Computed values

formula	symmetry	system	theory	result
Au4 Cu3 Pt1	Pmmm, no. 47	on the lattice of NiAu4Cu3	PET-OMat-S (machine-learned potential)	modulus of rigidity (Hill average) 28.20 GPa; VRH-averaged elastic modulus E 80.62 GPa; VRH Poisson's ratio 0.430; longitudinal wave speed cL in a polycrystal 3.716 km/s; polycrystalline transverse sound velocity 1.305 km/s; Debye temperature derived from elastic moduli 180.2 K
Ga2 N1 P1	Pmc2_1, no. 26	-	DFT-r2SCAN	modulus of rigidity (Hill average) 74.80 GPa; VRH-averaged elastic modulus E 187.2 GPa; VRH Poisson's ratio 0.251; Vickers hardness predicted by an empirical model 11.29 GPa; longitudinal wave speed cL in a polycrystal 6.727 km/s
Ni1 P1 Pt5	P4/mmm, no. 123	-	PET-OMat-S (machine-learned potential)	modulus of rigidity (Hill average) 61.61 GPa; VRH-averaged elastic modulus E 168.7 GPa; VRH Poisson's ratio 0.369; longitudinal wave speed cL in a polycrystal 4.207 km/s; polycrystalline transverse sound velocity 1.914 km/s; Debye temperature derived from elastic moduli 260.3 K
Ir3 Nb1 V2	P4/mmm, no. 123	-	SevenNet-0 (machine-learned potential)	modulus of rigidity (Hill average) 48.42 GPa; VRH-averaged elastic modulus E 136.6 GPa; elastic stiffness constant C11 310.9 GPa; elastic stiffness constant C12 243.2 GPa; elastic stiffness constant C13 232.4 GPa; elastic stiffness constant C33 273.7 GPa